Calculated properties

HfIr₂B₂ (I4/mmm), cell parameters taken from HfCo₂B₂
functional: r2SCAN meta-GGA
DOS within ~0.2 eV of E_F: 0.351 states/eV per atom

Mg₆Ag₂Pd (P3̄m1), cell parameters taken from Mg₆Rh₂Pd
functional: HSE06 hybrid DFT
DOS within ~0.2 eV of E_F: 0.242 states/eV per atom

CuAl2-type AgIn₂, 2 GPa
functional: DFT (PBEsol)
DOS within ~0.2 eV of E_F: 0.383 states/eV per atom

Ca₂Mg₂Au₄AlGa (C222)
functional: DFT-LDA
remark: doubtful
DOS within ~0.2 eV of E_F: 0.444 states/eV per atom